Simulation summary

## Lu2ZnSe4 [Fd-3m]
DFT-HSE06 results
theoretical band gap: 1.11 eV

## CuGa$_3$As$_2$Te$_2$ [C2]
DFT-r2SCAN results
cell volume per atom: 25.1 Å3/atom

## Ag2HgGeTe2Se2 [C2]
Meep, on r²SCAN+rVV10 with the gap of HSE06 results
ER of the wire-grid polarizer (WGP) at 248 nm: 33.1 dB
transmission of the wire grid at 248 nm: 44 %

## TlBSe$_3$ [Cc]
r²SCAN+rVV10 results
calculated density: 6.25 g/cm³
decomposition energy (negative if stable): -2 meV atom⁻¹
cohesion energy: 3.64 eV/atom

## Zn$_2$TaN$_3$ [Cmc2$_1$]
DFT-HSE06 results
lattice thermal conductivity along the most conductive direction at room temperature from the Boltzmann transport equation with HSE06: 24.01 W/(m K)

## Ti$_3$Ta$_2$B$_6$ [Cmmm]
Ziman's formula (on r²SCAN's electron-phonon coupling, with PBEsol's spin-orbit correction) results
phonon-limited TCR at room temperature (r2SCAN, including any SOC correction): 0.487 % per K

## LaAgOTe [P4/nmm]
DFT-r2SCAN results
cell volume per atom: 22.4 Å3/atom

## NbAu$_3$ [I4/mmm]
r²SCAN+rVV10 results
net magnetic moment μ: 0.00 Bohr magnetons per atom

## CdTe(11$\bar{2}$1) slab [P6$_3$mc]
DFT-r2SCAN results
surface energy per unit area: 0.31 J/m²

## SrMg$_2$As$_2$ [P$\bar{3}$m1]
DD-r²SCANH with spin-orbit coupling results
offset of the lowest direct gap above the band gap computed with DD-r²SCANH: 0.47 eV

## Dy$_4$PdGa$_{12}$ [Im$\bar{3}$m]
DFT-r2SCAN results
λ$_{ep}$⟨(ħω)²⟩ with the r²SCAN functional: 74 meV²
logarithmic average phonon frequency ω$_{log}$ in r2SCAN: 13.5 meV

## Y$_{11}$Ag$_4$In$_9$ [Cmmm]
DFT-r2SCAN results
cell volume per atom: 25.3 Å3/atom

## ordered Zr$_{0.5}$Ti$_{1.5}$Ge [I4mm]
DFT-r2SCAN results
enthalpy of formation: -0.72 eV/atom

## RbAlF$_4$(001) slab [P4/mbm]
r²SCAN+rVV10 results
valence band maximum below the vacuum level: 6.18 eV

## Ca2CuIn3 [Cm]
DFT-r2SCAN results
net magnetic moment μ: 0.00 Bohr magnetons per atom

## CuZnBeInSe$_4$ [I$\bar{4}$]
DD-r²SCANH with spin-orbit coupling results
theoretical band gap: 1.97 eV

## Bi$_2$ScS$_4$Br [C2/m]
r²SCAN+rVV10 results
incompressibility: 39 GPa

## ZrGeO4 [I41/a]
derived from HSE06, and from the Bethe-Salpeter equation (on r²SCAN's bands, from G0W0's gap), with any spin-orbit correction results
excitation energy of the lowest optically active exciton, including any spin-orbit correction: 5.78 eV

## Ti$_2$GaN [P6$_3$/mmc]
DFT-PBEsol results
net magnetic moment μ: 0.00 Bohr magnetons per atom

## Na$_5$Ca$_2$ [I4/mmm]
DFT-r2SCAN results
net magnetic moment μ: 0.00 Bohr magnetons per atom

## La$_3$NiGa [Pmc2$_1$]
DFT-r2SCAN results
calculated density: 6.67 g/cm³
decomposition energy (negative if stable): 36 meV atom⁻¹
cohesion energy: 4.23 eV/atom
density of states at the Fermi level: 1.04 per eV per atom

## α-BaAlF$_5$
DFT-r2SCAN results
κ$_L$ along a at room temperature (BTE, r2SCAN): 1.90 W/(m K)
lattice thermal cond. κ$_{latt}$ ∥ b (T = 300 K, r2SCAN, Boltzmann eq.): 1.54 W/(m K)
κ$_{ph}$ ∥ c (300 K, BTE, r2SCAN): 1.42 W/(m K)
Λ$_{50}$ at room temperature (phonon BTE, r2SCAN): 12.3 nm
average LTC at room temperature excluding isotope scattering, from r2SCAN Boltzmann transport calculations: 1.62 W/(m K)
4ph scattering rate Γ$_{4ph}$ normalised by the total rate for heat-carrying modes at room temperature (BTE with r2SCAN force constants): 8.6 %

## ordered Mg$_{0.75}$Cd$_{0.25}$S [P$\bar{4}$3m]
a fit to the RPA's screening (on r²SCAN's bands) results
reciprocal screening length: 1.21 Å⁻¹

## KAs [P2$_1$2$_1$2$_1$]
DFT-r2SCAN results
enthalpy of formation: -0.59 eV/atom
lab value: formation enthalpy -102.9 kJ/mol (298 K)